DFT results

orthorhombic CaRhAs [#62] by r2SCAN -> fraction of incident solar radiation absorbed by a flat surface 53 %, negative of the ratio of the real to the imaginary part of the permittivity at 633 nm 0.00, optical reflectance for 633 nm light 42 %, luminous transmittance in daylight (10 nm film) 46 %, polarised reflectance contrast ΔR at 633 nm 20 points, ⟨ε2^inter⟩ (λ = 800–2500 nm) 23.2
rhombohedral Au2GaAl3 [#160] by r2SCAN -> fraction of incident solar radiation absorbed by a flat surface 30 %, negative of the ratio of the real to the imaginary part of the permittivity at 633 nm 0.91, optical reflectance for 633 nm light 57 %, luminous transmittance in daylight (10 nm film) 55 %, polarised reflectance contrast ΔR at 633 nm 0 points, Ep,mid/Ep,max of the three principal plasma energies 1
RhAu3Sn4 [P-3m1] by r2SCAN+rVV10 -> fraction of incident solar radiation absorbed by a flat surface 30 %, negative of the ratio of the real to the imaginary part of the permittivity at 633 nm 0.61, optical reflectance for 633 nm light 69 %, luminous transmittance in daylight (10 nm film) 20 %, polarised reflectance contrast ΔR at 633 nm 20 points, ⟨ε2^inter⟩ (λ = 800–2500 nm) 39.7
Mg3Ag2Sn3 [Imm2] by r2SCAN -> fraction of incident solar radiation absorbed by a flat surface 31 %, negative of the ratio of the real to the imaginary part of the permittivity at 633 nm 1.08, optical reflectance for 633 nm light 59 %, luminous transmittance in daylight (10 nm film) 50 %, polarised reflectance contrast ΔR at 633 nm 18 points, a* minus b* in the CIE L*a*b* colour space 46
hexagonal ScCrC2 [#194] by r2SCAN -> fraction of incident solar radiation absorbed by a flat surface 48 %, negative of the ratio of the real to the imaginary part of the permittivity at 800 nm 0.00, optical reflectance for 800 nm light 51 %, luminous transmittance in daylight (10 nm film) 38 %, polarised reflectance contrast ΔR at 800 nm 7 points, Ep,mid/Ep,max of the three principal plasma energies 0.65
Nb2CN [P4/mmm] by r2SCAN -> fraction of incident solar radiation absorbed by a flat surface 23 %, negative of the ratio of the real to the imaginary part of the permittivity at 800 nm 1.79, optical reflectance for 800 nm light 85 %, luminous transmittance in daylight (10 nm film) 43 %, polarised reflectance contrast ΔR at 800 nm 9 points, Ep,mid/Ep,max of the three principal plasma energies 1
orthorhombic CsTh2Te6 [#71] by r2SCAN -> fraction of incident solar radiation absorbed by a flat surface 63 %, negative of the ratio of the real to the imaginary part of the permittivity at 633 nm 0.00, optical reflectance for 633 nm light 33 %, luminous transmittance in daylight (10 nm film) 66 %
tetragonal Cu2Al [#139] by r2SCAN -> fraction of incident solar radiation absorbed by a flat surface 28 %, negative of the ratio of the real to the imaginary part of the permittivity at 800 nm 2.20, optical reflectance for 800 nm light 84 %, luminous transmittance in daylight (10 nm film) 39 %, polarised reflectance contrast ΔR at 800 nm 6 points